Simulation summary

Crystal & System & Theory & Remark & Huang–Rhys factor in charge state +2, starting from the geometry of charge state +1 & Effective phonon energy ħΩ in charge state +2, along the +2/+1 configuration coordinate [meV] & Huang–Rhys factor in charge state +1, starting from the geometry of charge state +2 & Effective phonon energy ħΩ in charge state +1, along the +2/+1 configuration coordinate [meV] \\
\hline
low quartz (SiO₂) & Mg–vacancy complex (Mg_Si–Vac_O), net spin 0 μB at charge +2 and 1 μB at charge +1, in a metastable form at charge +1 & HISS & it has rearranged away from the named sites; a lower electronic state was found; an unsure charge correction; one vibration describes it poorly; such values missed their lab check & 86 & 50 & 270 & 19 \\